Computed values

Within r2SCAN+rVV10, wurtzite AlN with Mg on 8.33% of the cation sites and Si on 8.33% of the cation sites ((0001) film at -2% biaxial strain, one quasi-random Al40Mg4Si4N48 cell, uniform polarization reversal through the layered hexagonal structure) is found to have a transition-state cell volume normalised by the number of cation sites of 18.33 Å3, an axial ratio c/a of the saddle-point configuration of 1.496 and a theoretical band-gap energy (at the transition state) of 4.0 eV.

Within r2SCAN+rVV10, rocksalt-structured ZnO with substitutional Zr (2.08% of cation sites) and charge-compensating cation vacancies (2.08% of cation sites) (cell and ions relaxed to zero stress, single Zn₄₆ZrO₄₈ SQS cell) is found to have a volume per cation site of 19.34 Å3.

La-V co-doped Pbcn HfO₂ (6.25 cat.% La, 6.25 cat.% V) (cell and ions relaxed to zero stress, single Hf₂₈La₂V₂O₆₄ SQS cell) was studied in r2SCAN+rVV10, where its volume per cation site equals 36.37 Å3.

antipolar o-ZrO₂ (Pbca) with 3.12% Be cation substitution compensated by 1.56% vacancies on the O sublattice (epitaxially strained to the (111) plane of the polar phase at -2% biaxial strain, in its own lowest-energy orientation, single Zr₃₁BeO₆₃ SQS) was studied in r2SCAN+rVV10, where its volume per cation site equals 33.09 Å3 and its σ_∥ (mean in-plane stress, tensile positive) equals -5.7 GPa.

Within r2SCAN+rVV10, Ca/Hf co-substituted wurtzite Al₀.₆₇Sc₀.₃₃N with cation-site fractions of 4.17% Ca and 4.17% Hf (stress-free, one Al₂₈Sc₁₆Hf₂Ca₂N₄₈ SQS, homogeneous ferroelectric reversal along the path through the layered-hexagonal nonpolar reference) is found to have a transition-state cell volume normalised by the number of cation sites of 22.92 Å3, an axial ratio c/a of the saddle-point configuration of 1.290 and a theoretical band-gap energy (at the transition state) of 1.9 eV.

Within r2SCAN+rVV10, Al,Ta co-doped antipolar orthorhombic Pbca ZrO₂ with 6.25% Al and 6.25% Ta on the cation sites (epitaxially strained to the (001) plane of the polar phase at +2% biaxial strain, in its own lowest-energy orientation, single Zr₂₈Al₂Ta₂O₆₄ SQS) is found to have a volume per cation site of 33.80 Å3 and a σ_∥ (mean in-plane stress, tensile positive) of 7.5 GPa.

Hf₀.₅Zr₀.₅O₂ in the tetragonal P42/nmc phase with 6.25% calcium and 12.5% tantalum substitution on the cation sublattice (cell and ions relaxed to zero stress, single Hf₁₃Zr₁₃Ta₄Ca₂O₆₄ SQS cell) was studied in r2SCAN+rVV10 (remark: the tetragonal cell is distorted, and is tetragonal only on average), where its volume per cation site equals 34.00 Å3.